Calculated properties

triclinic Y₁₃Co₂ [P1̄, triclinic] by DFT (r2SCAN) → mean atomic volume 30.6 Å3/atom
Gd2W4O15 [P21/c] by r²SCAN+rVV10 → mean atomic volume 15.9 Å3/atom
orthorhombic V₅Sn [Cmmm, orthorhombic] by DFT (r2SCAN) → mean atomic volume 14.6 Å3/atom
tetragonal Zr₅In₄Al [P4/mmm, tetragonal] by r²SCAN+rVV10 → mean atomic volume 21.2 Å3/atom